Within r2SCAN, P_Si at the TiN(001)/Si(001) interface (2D concentration of 1.35×10¹⁴ atoms per cm²) (remark: an idealized interface; this method failed its lab check) is found to have an electron barrier height of 0.27 eV and a hole Schottky barrier height of 0.51 eV. Experiment gives Al on Al2O3 (α) a work of adhesion of 0.9 J/m² (single crystal, liquid metal, approximate value). Within r²SCAN+rVV10, Al(001) on Al2O3(100) (β-gallia type) (remark: this method failed a lab check: a work of adhesion's change between two substrates) is found to have a work of separation of 0.31 J/m², a work of adhesion Wad (at most 2γ_metal) of 0.31 J/m² and an equilibrium wetting angle θeq of 138 degrees. a rhombohedral LaAlO3(10-14)/monoclinic Cu2SiSe3(010) heterostructure was studied in r²SCAN+rVV10 with HSE06 band edges, where its valence band offset of the film with respect to the substrate equals -3.83 eV and its conduction band offset of the film with respect to the substrate equals 0.00 eV. a cubic BP(111)A/cubic GaN(111)B heterostructure, lattice match 4 was studied in HSE06 (remark: not checked against measurements), where its valence band offset of the film with respect to the substrate equals 2.13 eV and its conduction band offset of the film with respect to the substrate equals 1.06 eV. Sn(100) on NaTaO3(010) (orthorhombic perovskite structure) was studied in r²SCAN+rVV10, where its metal–substrate distance equals 2.45 Å. an YIr contact on 3C-SiC(110) was studied in r2SCAN, where its interface energy E_int equals 1.65 J/m². Within r²SCAN+rVV10, tetragonal LaOCl(001) deposited on tetragonal Mo2N(001) (remark: carriers leaked into the film; an idealized interface; this method failed its lab check) is found to have a frozen-ion inverse interfacial capacitance of -1.7 m²/F and an EOT increase with ions held fixed of -0.6 Å. Within r2SCAN, largely disordered Ni3Hf on amorphous Al2O3 (remark: a learned potential made the glass) is found to have a work function of the separated electrode of 3.720 eV and a work of separation W_sep without relaxation of 3.594 J/m². a ScH2 contact on AlGaSb2(001) was studied in r2SCAN, where its interface energy E_int equals 0.54 J/m². Within r²SCAN+rVV10 with HSE06 band edges, an orthorhombic Cu2ZnSiS4(010)/tetragonal Zr3GeO8(101) heterostructure is found to have a valence band offset of the film with respect to the substrate of 2.58 eV and a conduction band offset of the film with respect to the substrate of -0.44 eV. a Pt2Sn3 contact on Ge(110) was studied in r2SCAN, where its interface energy E_int equals 0.78 J/m². Within r²SCAN with HSE06 band edges, a TiB contact on GaSb(100) (remark: this method failed its lab check) is found to have a ΦBn of 0.35 eV and a ΦBp of 0.19 eV. Within r²SCAN+rVV10, trigonal Te(10-10) deposited on tetragonal ZnGeAs2(100) is found to have a work of separation of 0.62 J/m², a minimum interfacial distance of 2.58 Å and a dipole potential step across the interface of -0.03 eV. Within r²SCAN+rVV10, Co(0001) on bixbyite-structured Sc2O3(110) (remark: this method failed a lab check: a work of adhesion's change between two substrates) is found to have a work of separation of 1.30 J/m², a work of adhesion Wad (at most 2γ_metal) of 1.30 J/m² and an equilibrium wetting angle θeq of 119 degrees. Within r2SCAN, TiOs on ZnO(000-1) is found to have an interface energy E_int of -0.45 J/m². tetragonal BaNb4O6(001) deposited on cubic RuTe2(100) was studied in r²SCAN+rVV10, where its minimum interfacial distance equals 3.51 Å and its dipole potential step across the interface equals -3.66 eV.